When Sc3SbTe2 in Immm is calculated with r2SCAN+rVV10, the axial strain ε_a (%) at a volume strain of 1% is 0.34, the per cent change in b-axis length for a unit-cell volume change of 1 per cent is 0.30 and the percent expansion of the c axis for 1% volume expansion is 0.36.
When Na5TaO5 in #15 is calculated with r2SCAN meta-GGA, the axial strain ε_a (%) at a volume strain of 1% is 0.26, the per cent change in b-axis length for a unit-cell volume change of 1 per cent is 0.44 and the percent expansion of the c axis for 1% volume expansion is 0.27.
We ran r2SCAN meta-GGA on MnCo4Ga5 in P4/mmm and found that its axial strain ε_a (%) at a volume strain of 1% is 0.35 and its percent expansion of the c axis for 1% volume expansion is 0.31.
When LaGe in #63 is calculated with r2SCAN meta-GGA, the axial strain ε_a (%) at a volume strain of 1% is 0.21, the per cent change in b-axis length for a unit-cell volume change of 1 per cent is 0.54 and the percent expansion of the c axis for 1% volume expansion is 0.25.
When Zn3InGaO6 in #160 is calculated with r2SCAN meta-GGA, the axial strain ε_a (%) at a volume strain of 1% is 0.34 and the percent expansion of the c axis for 1% volume expansion is 0.33.
We ran r2SCAN+rVV10 on Ba2ZnAs2 in #72 and found that its axial strain ε_a (%) at a volume strain of 1% is 0.34, its per cent change in b-axis length for a unit-cell volume change of 1 per cent is 0.33 and its percent expansion of the c axis for 1% volume expansion is 0.33.
We ran r2SCAN meta-GGA on TmCoIn5 in #123 and found that its axial strain ε_a (%) at a volume strain of 1% is 0.34 and its percent expansion of the c axis for 1% volume expansion is 0.32.
We ran r2SCAN+rVV10 on alpha-V2O5 and found that its axial strain ε_a (%) at a volume strain of 1% is 0.06, its per cent change in b-axis length for a unit-cell volume change of 1 per cent is -0.08 and its percent expansion of the c axis for 1% volume expansion is 1.03.
When Tb2Co2I in #194 is calculated with r2SCAN meta-GGA, the axial strain ε_a (%) at a volume strain of 1% is 0.28 and the percent expansion of the c axis for 1% volume expansion is 0.43.
When Gd3CuO6 in P-1 is calculated with r2SCAN meta-GGA, the axial strain ε_a (%) at a volume strain of 1% is 0.11, the per cent change in b-axis length for a unit-cell volume change of 1 per cent is 0.24 and the percent expansion of the c axis for 1% volume expansion is 0.58.
When NbNiP in #62 is calculated with r2SCAN meta-GGA, the axial strain ε_a (%) at a volume strain of 1% is 0.34, the per cent change in b-axis length for a unit-cell volume change of 1 per cent is 0.29 and the percent expansion of the c axis for 1% volume expansion is 0.38.
We ran r2SCAN meta-GGA on CuAu-ordered Ga2AsP in #115 and found that its axial strain ε_a (%) at a volume strain of 1% is 0.34 and its percent expansion of the c axis for 1% volume expansion is 0.33.
When RhGa3 in #136 is calculated with r2SCAN meta-GGA, the axial strain ε_a (%) at a volume strain of 1% is 0.19 and the percent expansion of the c axis for 1% volume expansion is 0.63.
When Zr2CuGe4 in #63 is calculated with r2SCAN meta-GGA, the axial strain ε_a (%) at a volume strain of 1% is 0.29, the per cent change in b-axis length for a unit-cell volume change of 1 per cent is 0.42 and the percent expansion of the c axis for 1% volume expansion is 0.28.
We ran r2SCAN+rVV10 on RbAuBr4 in P21/c and found that its axial strain ε_a (%) at a volume strain of 1% is 0.22, its per cent change in b-axis length for a unit-cell volume change of 1 per cent is 0.41 and its percent expansion of the c axis for 1% volume expansion is 0.29.
We ran r2SCAN meta-GGA on GdPd2Si2 in #139 and found that its axial strain ε_a (%) at a volume strain of 1% is 0.40 and its percent expansion of the c axis for 1% volume expansion is 0.19.